Calculated properties

Al atom at a Σ9 [1-10] asymmetric tilt boundary with (111)/(-1-15) boundary planes in fcc Cu, area per solute atom of 1.00 nm²
functional: r2SCAN meta-GGA
remark: only its sign was checked against measurements
change in ideal work of separation per segregant atom, Rice-Wang thermodynamic model, segregant at its most favourable site on either fracture surface (negative if embrittling): 0.00 eV
areal change in separation energy caused by the solute, for the most favorable site on either fracture surface: 0.00 J/m²